Simulation summary

Task: estimate the WC result for Pt6VTa (space group No. 25).
Answer: density of states within about 0.4 eV of the Fermi level 0.726 states/eV per atom

Task: estimate the LDA result for Hf5S2Se6Te2 (space group No. 156).
Answer: density of states within about 0.4 eV of the Fermi level 0.217 states/eV per atom

Task: estimate the PBEsol result for gersdorffite-Pca21 (nickel arsenic sulfide).
Answer: density of states within about 0.4 eV of the Fermi level 0.534 states/eV per atom, shear modulus (Hill average) 66.56 GPa, Young's modulus (Hill average) 170.7 GPa, Poisson's ratio (Hill average) 0.283, longitudinal speed of sound in a polycrystal 5.935 km/s and transverse speed of sound in a polycrystal 3.267 km/s

Q: What does r2SCAN give for Ni2ZrSb (space group No. 194)?
A: The density of states within about 0.4 eV of the Fermi level is 0.600 states/eV per atom.

Task: estimate the HSE06 result for Al2La3 (space group No. 127).
Answer: density of states within about 0.4 eV of the Fermi level 0.908 states/eV per atom

Task: estimate the HSE06 result for a Br atom occupying a S lattice site (Br_S) (site 2 of 4) in Sn3ZrS6Te2 (space group No. 8) (sublattice concentration 1/12).
Answer: density of states within about 0.4 eV of the Fermi level 0.155 states/eV per atom

Q: What does rev-vdW-DF2 give for a neutral Ge vacancy (V_Ge) in Pt7Ge (space group No. 225) (simulation box of 32 atoms)?
A: The density of states within about 0.4 eV of the Fermi level is 1.052 states/eV per atom.

Q: What does r2SCAN+rVV10 give for a neutral Ge vacancy (V_Ge) in Al3LaGe2 (space group No. 194) (simulation box of 48 atoms)?
A: The density of states within about 0.4 eV of the Fermi level is 0.401 states/eV per atom.

Q: What does PBEsol give for Cr4SbSe8 (space group No. 166)?
A: The density of states within about 0.4 eV of the Fermi level is 0.456 states/eV per atom, the spin polarisation near the Fermi level is 87.97 % and the largest spin moment on one atom is 3.032 μB.

Task: estimate the HSE12s result for A15 trimolybdenum silicide (space group No. 223).
Answer: density of states within about 0.4 eV of the Fermi level 0.399 states/eV per atom

Task: estimate the mBEEF result for a Pt atom occupying an Au lattice site (Pt_Au) (site 2 of 4) in Sn5Cu2AgAu4 (space group No. 156) (sublattice concentration 1/12).
Answer: density of states within about 0.4 eV of the Fermi level 0.368 states/eV per atom

Q: What does r2SCAN give for a neutral Pt-on-Cu antisite (Pt_Cu) in Cu2Pt3 (space group No. 166) (simulation box of 35 atoms)?
A: The density of states within about 0.4 eV of the Fermi level is 0.788 states/eV per atom.

Q: What does HSE12s give for a Hf atom occupying an Y lattice site (Hf_Y) (14-fold site) in Ir3Y5 (space group No. 193) (sublattice concentration 1/20)?
A: The density of states within about 0.4 eV of the Fermi level is 0.629 states/eV per atom.

Q: What does HSE06 give for Mn2LaBaS5 (space group No. 123) (remark: not the ground state)?
A: The density of states within about 0.4 eV of the Fermi level is 0.128 states/eV per atom, the spin polarisation near the Fermi level is 97.88 % and the largest spin moment on one atom is 4.216 μB.

Task: estimate the HSE06 result for a neutral Mg vacancy (V_Mg) (site 2 of 4) in GaZnMg6 (space group No. 38) (simulation box of 32 atoms).
Answer: density of states within about 0.4 eV of the Fermi level 0.306 states/eV per atom

Q: What does HSE06 give for a S atom occupying a Se lattice site (S_Se) (next to 4 Ca and 2 Y) in YCaSe2 (space group No. 123) (dopant: S, 12.5%)?
A: The density of states within about 0.4 eV of the Fermi level is 0.276 states/eV per atom.